formula  space group  functional  result
Cs3Ga3Te2S4  C2/c  the study of doping limits (r2SCAN, against HSE06's band edges)  n-type doping limit below the conduction-band bottom 0.44 eV
Ba6Ca2ZnSe3O18  P-3m1  the study of doping limits (r2SCAN, against HSE06's band edges)  n-type doping limit below the conduction-band bottom 0.73 eV
AgInSeS  I212121  the study of doping limits (r2SCAN+rVV10, against HSE06's band edges)  n-type doping limit below the conduction-band bottom -0.11 eV; p-type doping limit above the valence-band top 0.12 eV
potassium bismuth oxide (KBiO3)  R-3  the study of doping limits (r2SCAN+rVV10, against HSE06's band edges)  n-type doping limit below the conduction-band bottom -1.39 eV
ordered Cd0.5Zn0.5GeP2  I-4  the study of doping limits (r2SCAN, against HSE06's band edges)  n-type doping limit below the conduction-band bottom 0.25 eV; p-type doping limit above the valence-band top 0.13 eV
CsIr(SO4)2  R-3  the study of doping limits (r2SCAN, against HSE06's band edges)  n-type doping limit below the conduction-band bottom 2.78 eV; p-type doping limit above the valence-band top -1.77 eV
sodium bismuth oxide (Na3BiO4)  P2/c  the study of doping limits (r2SCAN, against HSE06's band edges)  n-type doping limit below the conduction-band bottom -1.28 eV
strontium zinc arsenide (SrZnAs2)  P21/m  the study of doping limits (r2SCAN+rVV10, against HSE06's band edges)  n-type doping limit below the conduction-band bottom 0.32 eV
AlIrCl6  Fdd2  the study of doping limits (r2SCAN+rVV10, against HSE06's band edges)  n-type doping limit below the conduction-band bottom 0.76 eV; p-type doping limit above the valence-band top -1.35 eV
zinc indium tin phosphide (ZnIn2SnP4)  I-42m  the study of doping limits (r2SCAN, against HSE06's band edges)  n-type doping limit below the conduction-band bottom 0.19 eV; p-type doping limit above the valence-band top 0.38 eV; higher doping limit 0.38 eV
Mg2Si  Fm-3m  the study of doping limits (r2SCAN, against HSE06's band edges)  n-type doping limit below the conduction-band bottom -0.67 eV; p-type doping limit above the valence-band top -0.31 eV; lower doping limit -0.67 eV
Ca6N2Te3  R-3c  the study of doping limits (r2SCAN+rVV10, against HSE06's band edges)  n-type doping limit below the conduction-band bottom 0.04 eV; p-type doping limit above the valence-band top 0.28 eV
SbAsSe3  Pnma  the study of doping limits (r2SCAN+rVV10, against HSE06's band edges)  n-type doping limit below the conduction-band bottom 0.20 eV; p-type doping limit above the valence-band top 0.00 eV
CaY3ZnInSe8  Pmc21  the study of doping limits (r2SCAN+rVV10, against HSE06's band edges)  n-type doping limit below the conduction-band bottom 0.82 eV; p-type doping limit above the valence-band top 1.05 eV; lower doping limit 0.82 eV
In5P8S5  C2  the study of doping limits (r2SCAN+rVV10, against HSE06's band edges)  n-type doping limit below the conduction-band bottom 0.06 eV
tin germanide (SnGe8)  P-3  the study of doping limits (r2SCAN+rVV10, against HSE06's band edges)  n-type doping limit below the conduction-band bottom -0.78 eV